Computed values

hybrid DFT (HSE06) gives a complex of Sr substituting for Hf and C substituting for O in monoclinic hafnium(IV) oxide (space group P2₁/c, #14) (charge -1, spin 1/2, on the O site with 3 Hf at a mean 2.08 Å, about C1 symmetry, nucleus: Hf with 6 O at 2.02 to 2.29 Å and 1 C at 2.25 Å, 2.25 Å from the atom with the most spin) (remark: the isotropic part lacks core polarization) a principal component of A(¹⁷⁷Hf) with the smallest absolute value of -21.1 MHz, an intermediate-magnitude principal value of the ¹⁷⁷Hf hyperfine tensor of -23.6 MHz and a ¹⁷⁷Hf principal hyperfine coupling constant (largest in magnitude) of -25.0 MHz.